Simulation summary

Sn2Cu6Ca (P4/mmm, #123)
functional: r²SCAN
C_abs/V of a small sphere in water (400–700 nm): 22 μm²/μm³
C_abs/V of a small sphere in water (700–1350 nm): 5.9 μm²/μm³

Al5Ag3Ca (Cmcm, #63)
functional: r²SCAN
C_abs/V of a small sphere in water (400–700 nm): 12 μm²/μm³
C_abs/V of a small sphere in water (700–1350 nm): 3.8 μm²/μm³

Cd3NaRb4F12 (Im-3m, #229)
functional: r²SCAN
C_abs/V of a small sphere in water (400–700 nm): 3.7 μm²/μm³
C_abs/V of a small sphere in water (700–1350 nm): 4.4 μm²/μm³

Zr5Sb (C2/m, #12)
functional: r²SCAN
C_abs/V of a small sphere in water (400–700 nm): 14 μm²/μm³
C_abs/V of a small sphere in water (700–1350 nm): 4.5 μm²/μm³